First-principles data

- Cs2RbAgF6 (Fm-3m), neutral Cs-on-Rb antisite, 40-atom cell: GGA-PBEsol (remark: doubtful: the average over energy may be far from the value at the Fermi level itself, and can even change the other way) D(E) averaged from about 0.4 eV below to about 0.4 eV above EF 0.530 states/eV per atom
- CGeSi₂ (P3m1, trigonal), substitutional N on the C site (NC) (site 1 of 2), sublattice concentration 1/8: GGA-PBE (remark: doubtful) D(E) averaged from about 0.4 eV below to about 0.4 eV above EF 0.190 states/eV per atom
- MnVO4 (Cmmm), Ti substituting for V, 25% Ti: PBE+U (remark: doubtful) D(E) averaged from about 0.4 eV below to about 0.4 eV above EF 0.129 states/eV per atom, spin polarization ratio near the Fermi energy 99.95 %
- CoHfNiSi₂ (I-4m2, tetragonal), neutral vacant Ni site (VNi), 25 atoms/cell: GGA-PBEsol D(E) averaged from about 0.4 eV below to about 0.4 eV above EF 0.596 states/eV per atom, highest spin magnetic moment among all atomic sites 0.000 μ_B
- TaSi4C5 (R3m): GFN1-xTB (tight binding) D(E) averaged from about 0.4 eV below to about 0.4 eV above EF 0.230 states/eV per atom
- CdSr (Pm-3m, cubic): GGA-PBE D(E) averaged from about 0.4 eV below to about 0.4 eV above EF 0.752 states/eV per atom, ħω_p (directional average) 4.778 eV, orientation-averaged ρλ product 14.92 10⁻¹⁶ Ω m²
- L12-ordered AgAu₃: r²SCAN D(E) averaged from about 0.4 eV below to about 0.4 eV above EF 0.256 states/eV per atom
- Ba₂Ge₄Ni₅ (C2/m, monoclinic): WC D(E) averaged from about 0.4 eV below to about 0.4 eV above EF 0.592 states/eV per atom
- MgSi (P-1): r²SCAN D(E) averaged from about 0.4 eV below to about 0.4 eV above EF 0.252 states/eV per atom
- CMoSZr (P-6m2, hexagonal): GGA-PBE D(E) averaged from about 0.4 eV below to about 0.4 eV above EF 0.508 states/eV per atom
- Au₅Sr (P6/mmm, hexagonal): AM05 D(E) averaged from about 0.4 eV below to about 0.4 eV above EF 0.346 states/eV per atom
- C₃GeSi₄ (Amm2, orthorhombic), substitutional Sn on the Ge site (SnGe), sublattice concentration 1/4: r²SCAN D(E) averaged from about 0.4 eV below to about 0.4 eV above EF 0.101 states/eV per atom
- MgNi₄O₅ (R-3m, rhombohedral), neutral vacant O site (VO) (site 2 of 3), 40 atoms/cell: GGA-PBEsol D(E) averaged from about 0.4 eV below to about 0.4 eV above EF 0.689 states/eV per atom, spin polarization ratio near the Fermi energy -28.27 %, total magnetization of the cell 22.16 μ_B, highest spin magnetic moment among all atomic sites 1.403 μ_B
- α-Sn (Fd-3m): DFT-LDA D(E) averaged from about 0.4 eV below to about 0.4 eV above EF 0.093 states/eV per atom
- WTaS3Se (P3m1): GGA-PBE D(E) averaged from about 0.4 eV below to about 0.4 eV above EF 0.346 states/eV per atom
- HfSe₄Sn, substitutional In on the Sn site (InSn) in a sheet, In doping level: 16.7%: GGA-PBEsol D(E) averaged from about 0.4 eV below to about 0.4 eV above EF 0.294 states/eV per atom
- S₄VW (P-6m2, hexagonal), neutral vacant S site (Va_S) (next to 3 W), 24 atoms/cell: DFT-LDA D(E) averaged from about 0.4 eV below to about 0.4 eV above EF 0.452 states/eV per atom, total magnetization of the cell 0.004 μ_B, highest spin magnetic moment among all atomic sites 0.001 μ_B
- CuGaGe₂O₆ (R3, rhombohedral), neutral vacant O site (VO) (4-fold site), 40 atoms/cell: DFT-LDA D(E) averaged from about 0.4 eV below to about 0.4 eV above EF 0.153 states/eV per atom
- L21 MnNi₂Sn, substitutional Mg on the Mn site (MgMn), Mg doping level: 25%: LAK D(E) averaged from about 0.4 eV below to about 0.4 eV above EF 0.527 states/eV per atom, spin polarization ratio near the Fermi energy -34.26 %, total magnetization of the cell 13.59 μ_B, highest spin magnetic moment among all atomic sites 3.866 μ_B
- ordered Ta₀.₅Nb₀.₅Se₀.₅S₀.₅Te (P3m1, trigonal), substitutional P on the S site (PS) (next to 3 Nb), sublattice concentration 1/6: rev-vdW-DF2 D(E) averaged from about 0.4 eV below to about 0.4 eV above EF 0.741 states/eV per atom
- Sn2PbSiGe4 (Pm): AM05 D(E) averaged from about 0.4 eV below to about 0.4 eV above EF 0.122 states/eV per atom
- S₂SnTe₂Ti (P3m1, trigonal), neutral antisite Te on the S sublattice (TeS) (next to 3 Sn), 24 atoms/cell: r2SCAN+D3(BJ) (remark: doubtful) D(E) averaged from about 0.4 eV below to about 0.4 eV above EF 0.370 states/eV per atom
- CrFe₄S₈Ti₃ (P-3m1, trigonal): GGA-PBE D(E) averaged from about 0.4 eV below to about 0.4 eV above EF 0.742 states/eV per atom, spin polarization ratio near the Fermi energy -55.88 %, highest spin magnetic moment among all atomic sites 2.668 μ_B
- WMoN2 (Pmm2), neutral N vacancy (next to 2 Mo and 4 W), 32-atom cell: GGA-PBEsol D(E) averaged from about 0.4 eV below to about 0.4 eV above EF 0.468 states/eV per atom